Simulation summary

r²SCAN gives a Zn atom (bonded to 4 O; 2.46 Å from the defect) at interstitial H (charge +1; as a hydroxyl; nearest metals Zn at 2.5 Å, Ga at 2.5 Å, Ga at 2.5 Å, Ga at 2.6 Å and Zn at 2.8 Å) in a-Ga-Zn-O (cation ratio Ga:Zn = 1:1) (remark: such values missed their lab check; a learned potential made the glass; includes a lasting rearrangement of the glass) a quadrupole coupling C_Q of ⁶⁷Zn of 20.1 MHz and a field-gradient asymmetry η of 0.65.